Within r2SCAN meta-GGA, the (100) surface of A15 Mo₃Os is found to have an E_vac − EF of 4.5 eV.